{"compound": "lithium osmate", "space_group": "C2/m, #12", "method": "r²SCAN", "volumetric mass density [g/cc]": 7.23}
{"compound": "ZnAg2SiO4", "space_group": "Pc, #7", "method": "GGA-PBE", "magnetic moment per atom [Bohr magnetons per atom]": 0.0}
{"compound": "BaMg2Pt", "space_group": "Cmcm", "method": "GGA-PBE", "G [GPa]": 20, "Young's modulus [GPa]": 51}
{"compound": "HgTl2O2", "space_group": "C2/m, #12", "method": "HSE", "calculated Eg^dir [eV]": 2.15}
{"compound": "Li3PdNb2O4", "space_group": "R-3m", "method": "r²SCAN", "calculated band gap [eV]": 0.0}
{"compound": "V2Fe5", "space_group": "P6/mmm", "method": "r²SCAN", "magnetic moment per atom [Bohr magnetons per atom]": 1.1}
{"compound": "AlZnLi3S4", "space_group": "C2221, #20", "method": "r2SCANh", "calculated Eg^dir [eV]": 4.75, "volumetric mass density [g/cc]": 2.40}
{"compound": "Cr2VSiB4", "space_group": "Pmmm, #47", "method": "GGA-PBE", "heat of formation [eV per atom]": -0.5}
{"compound": "Pd2RbP2", "space_group": "I4/mmm, #139", "method": "r²SCAN", "mean atomic volume [Å3/atom]": 23}
{"compound": "wurtzite lithium fluoride", "method": "r²SCAN", "volumetric mass density [g/cc]": 2.19, "cohesive energy [eV per atom]": 4.37, "experimental value": "LiF (NaCl type, Fm-3m): cohesive energy 4.42 eV per atom; LiF (rock-salt, Fm-3m): density 2.6 g/cm³"}
{"compound": "AgRb2P3S9", "space_group": "P1, #1", "method": "HSEsol", "calculated Eg^dir [eV]": 3.67, "volumetric mass density [g/cc]": 2.51, "ΔE vs. competing phases [meV per atom]": 13}
{"compound": "Co2NCl", "space_group": "Pna21, #33", "method": "r2SCAN+rVV10", "magnetic moment per atom [Bohr magnetons per atom]": 0.0}